Calculated properties

HSE06 run on EuRu2P2 in I4/mmm finished: DOS within ~0.4 eV of E_F = 0.277 states/eV per atom, spin polarisation near the Fermi level = 18.38 %, maximum atom-resolved spin moment = 6.898 μB
PBEsol run on monoclinic Al4IrRh in No. 12 finished: mean atomic volume = 13.9 A^3/atom
PBEsol run on orthorhombic RuTa5 (0 1 0) surface in No. 65, 13.7 Å slab finished: surface formation energy = 2.90 J/m^2
r2SCAN run on cubic IrNbNi4 in No. 216, neutral Ni-on-Ir antisite, 24 atoms per supercell finished: average outward relaxation of the first-neighbor shell around the defect = -0.008 Å, largest host-atom relaxation distance = 0.015 Å
HSE03 run on monoclinic AgMgO6Se2 in No. 12 finished: DOS within ~0.4 eV of E_F = 0.189 states/eV per atom
r²SCAN+rVV10 run on Ti3Ru2Cu in P4/mmm finished: DOS within ~0.4 eV of E_F = 0.629 states/eV per atom
r2SCAN run on FeCoAl in P3m1, neutral Fe-on-Co antisite (14-fold site), 36-atom cell, from the pure elements finished: E_f = 0.45 eV
r²SCAN+rVV10 run on SrBi2O4 in C2/m, Pd substituting for Bi (site 2 of 2), 25% Pd finished: a-axis lattice constant = 18.58 Å, b-axis lattice constant = 4.189 Å, lattice constant c = 5.805 Å, mean dopant–neighbour distance over the 4 closest atoms = 2.015 Å, relative change in volume per atom = -9.375 %
PBEsol run on Fe2Pd8Au in C2/m finished: compression modulus = 194 GPa
MACE-MPA-0 (machine-learned potential) run on tetragonal Br2Cl4K2Zr in No. 87 finished: elastic stiffness constant C44 = 5.25 GPa, maximum zone-centre vibrational frequency of the computational cell = 285.4 cm-1, Poisson's ratio (Voigt–Reuss–Hill average) = 0.252, longitudinal wave velocity of the polycrystalline aggregate = 2.244 km/s, polycrystalline shear wave velocity = 1.291 km/s, θ_D from elastic constants = 132.9 K
HSE12 run on trigonal ordered Rb0.5K0.5ZnP (11-20) surface in No. 164, 10.1 Å slab finished: theoretical energy band gap = 2.19 eV
r2SCAN run on monoclinic Al2CaPt7Sr2 in No. 12, Al-site Zn, 1 out of 6 finished: a-axis lattice constant = 9.668 Å, b-axis lattice constant = 5.585 Å, lattice constant c = 8.998 Å, mean dopant–neighbour distance over the 6 closest atoms = 2.527 Å, relative change in volume per atom = -0.075 %
PET-OMAD-S (machine-learned potential) run on monoclinic Al2GeLa8 in No. 12 finished: mean atomic volume = 29.0 A^3/atom
MS-PBEl run on rhombohedral CoF6In in No. 148 (remark: doubtful: the cells may differ in a second way, such as a distortion that only some of them made, so their differences needn't come from the stated change) finished: DOS within ~0.4 eV of E_F = 0.519 states/eV per atom
r2SCAN run on orthorhombic CoPTe (1 0 0) surface in No. 29, 11.6 Å slab finished: theoretical energy band gap = 0.17 eV
BEEF-vdW run on SrLa2Ag in P4mm, Ba substituting for Sr, 1 in 8 (remark: doubtful: it includes the strain energy of another functional's geometry) finished: substitution energy E_sub = 0.09 eV
AM05 run on monoclinic ordered In0.4Ga0.6P0.2As0.8 in No. 8, In-site Cd (next to 3 As and 1 P), 1 out of 6 (remark: doubtful: it includes the strain energy of another functional's geometry) finished: substitution energy E_sub = 0.69 eV
TM run on PbB2ZrO6 in R-3, Bi substituting for Pb, 1 in 7 finished: total magnetic moment per cell = 0.998 μB, maximum atom-resolved spin moment = 0.431 μB
HSE06 run on Fe7B3 in P63mc finished: DOS within ~0.4 eV of E_F = 0.264 states/eV per atom, spin polarisation near the Fermi level = -34.54 %, maximum atom-resolved spin moment = 2.845 μB
r²SCAN+rVV10 run on rhombohedral germanium(II) iodide in No. 166, sheet, 1-layer slab finished: average nearest-neighbor distance ⟨d_NN⟩ = 3.002 Å, vertical distance between the top and bottom atoms = 3.499 Å, a-axis lattice constant = 4.225 Å
r²SCAN+SOC run on tetragonal Ba2MgSr (1 1 0) surface in No. 99, 12.0 Å slab (remark: doubtful) finished: DOS within ~0.2 eV of E_F = 1.389 states/eV per atom
MACE-MPA-0 (machine-learned potential) run on monoclinic HgPb3Se5Sn in No. 8 (remark: doubtful: the cell and its end members may not have kept one structure) finished: ΔE_mix vs. C2/m Sn4HgSe5 and C2/m Pb4HgSe5 = -1.370 meV per atom
r²SCAN+SOC run on orthorhombic BiGa3Pt4Sr2 in No. 21, neutral Sr vacancy, 30 atoms per supercell, pure elements as reference (remark: doubtful: it includes the strain energy of another functional's geometry) finished: E_f = 3.78 eV
HSE06 run on Sc3AsSeS in Imm2 finished: polycrystalline shear wave velocity = 3.571 km/s, θ_D from elastic constants = 439.5 K